Simulation summary

1. cubic GeTe in Fm-3m, #225: r²SCAN+D4 net magnetic moment 0.0 μB per atom
2. tetragonal TaMoN(001)/orthorhombic TiP2S6(110): r²SCAN+rVV10 with HSE06 band edges (remark: this method failed a lab check: a barrier's change between two metals on one substrate) electron barrier 0.395 eV, hole barrier 1.93 eV